Calculated properties

CHA zeolite SiGeO₄ containing 1 –NH– linkages / PBE-D4 / DC dielectric constant: 3.64 / magnitude of the H₂O adsorption energy: 50.2 kJ mol⁻¹ / theoretical density: 2.13 g cm⁻³
ZIF built from Zn nodes and linkers having H in position 2 and Br in positions 4 and 5 / PBE perturbation theory with r²SCAN-D4 force constants / DC dielectric constant: 2.49
TON-framework SiO₂ containing 0 –CH₂– bridges / PBE perturbation theory for the electronic part and Born charges, with r²SCAN-D4 force constants / DC dielectric constant: 3.47
CHA-type SiO2 with 4 CF2 bridges / PBE perturbation theory for the electronic part and Born charges, with r²SCAN-D4 force constants / DC dielectric constant: 3.17
ATO-type SiGeO4 with 12 CF2 bridges / PBE perturbation theory for the electronic part and Born charges, with r²SCAN-D4 force constants / DC dielectric constant: 4.36
Zn ZIF with F at position 2 and Cl at 4 and 5 / PBE perturbation theory with r²SCAN-D4 force constants / DC dielectric constant: 2.32
SiO₂ of ATO topology with 6 –NH– bridging units / PBE perturbation theory for the electronic part and Born charges, with r²SCAN-D4 force constants / DC dielectric constant: 3.85
ZIF built from Be nodes and linkers having Cl in position 2 and F in positions 4 and 5 / the DFT code (rVV10) / DC dielectric constant: 2.27 / theoretical density: 1.46 g cm⁻³ / D_i: 8.76 Å
Be ZIF with F at position 2 and F at 4 and 5 / the DFT code (rVV10) / DC dielectric constant: 2.09 / theoretical density: 1.37 g cm⁻³ / D_i: 8.01 Å
ZIF built from Zn nodes and linkers having Cl in position 2 and F in positions 4 and 5 / PBE-D4 / DC dielectric constant: 2.13 / theoretical density: 1.39 g cm⁻³ / D_i: 10.1 Å